a single Ti adatom at a close-packed step of Mo(110) by RPBE (remark: the same calculation in r2SCAN+rVV10 missed its lab check on metal adatoms) -> E$_{ads}$(step foot) relative to the gas-phase atom (negative = exothermic) -5.340 eV